Computed values

[PBEsol] C substituting for Si at the Σ5 (210)[001] symmetric tilt grain boundary in fluorite NiSi2, one solute atom per 1.30 nm² (remark: not checked against measurements; the solute relaxes over 1 Å off that site): E_seg,min (from a substitutional site in bulk NiSi2, negative if bound) = -2.18 eV
[r2SCAN] S substituting for Ni at the coincidence interface of Si-terminated NiSi2(111) with Ti-terminated TiN(111), substituting on the most compressed Ni site, one solute atom per 0.88 nm², matched at 7:12 surface cells, rotated by 10.9°, TiN strained by -2.8% and -2.8% (remark: not checked against measurements; an idealized interface, with no sites tried inside the TiN; the solute relaxes over 1 Å off that site): E_seg relative to a substitutional site in bulk NiSi2 (negative if bound) = -2.03 eV